| crystal | method | remark | result |
|---|---|---|---|
| CH3C(CH)C(CH2)CH3 on Ru(10-11) | optB88-vdW//rev-vdW-DF2 | the same calculation in rev-vdW-DF2 missed its lab check | formation energy ΔE_f with respect to gaseous CH4 and H2 3.48 eV |
| Mo(CH2CCH2)Cp(CO)2 adsorbed on Mo(321) | rev-vdW-DF2 | this method missed its lab check | formation energy referenced to solid Mo and gas-phase CH4, H2O and H2 7.08 eV |